Calculated properties

Within r2SCAN, Se on O's site in monoclinic ZrO2 (P21/c) (on the O site with 4 Zr neighbours at a mean 2.21 Å, net spin 1 μB at charge +5 and 0 μB at charge +4) (remark: it has rearranged away from the named sites; one charge is never the lowest (negative U); an unsure charge correction; one charge would lose its carrier to a band; the host also self-traps holes; from an extrapolated curve; such barriers missed their lab check, and real ones can be far lower) is found to have a nonradiative hole capture barrier in the Marcus approximation, charge state +4 before capture of 0.37 eV.
The V<sub>O</sub>–Ge<sub>Si</sub> pair in α-quartz SiO<sub>2</sub> (P3<sub>2</sub>21) (spin state with total moment 1 μB for defect charge +1 and 0 μB for defect charge 0, metastable form of the defect at charge 0) was studied in DD-r2SCAN (remark: one charge is never the lowest (negative U); such barriers missed their lab check, and real ones can be far lower), where its non-radiative electron-capture barrier by Marcus theory, starting from charge state +1 equals 2.11 eV and its nonradiative hole capture barrier in the Marcus approximation, charge state 0 before capture equals 2.20 eV.
Within DD-r2SCAN, a S<sub>O</sub> center in ordered Hf<sub>0.5</sub>Zr<sub>0.5</sub>O<sub>2</sub> (Pc) (at an O site coordinated by 2 Hf and 1 Zr (mean distance 2.11 Å), magnetic moment 1 μB in charge state +1 and 0 μB in charge state 0) (remark: one charge is never the lowest (negative U); the host also self-traps holes; such barriers missed their lab check, and real ones can be far lower) is found to have a nonradiative hole capture barrier in the Marcus approximation, charge state 0 before capture of 0.20 eV.
Within HISS, Sc on Si's site next to a vacancy of Si in 4H-SiC (P63mc) (on the quasi-cubic site of Si and the quasi-cubic site of Si, net spin 1 μB at charge 0 and 2 μB at charge -1) (remark: the same atoms are lower as another defect; the spin is unsure; may be a broken-symmetry spin state; such barriers missed their lab check, and real ones can be far lower) is found to have a non-radiative electron-capture barrier by Marcus theory, starting from charge state 0 of 1.32 eV and a nonradiative hole capture barrier in the Marcus approximation, charge state -1 before capture of 0.43 eV.